Simulation summary

We ran HISS+SOC on the (001) surface of CsAuSe3 [C2/c] (10.6 Å film) and found that its calculated energy gap is 2.7 eV.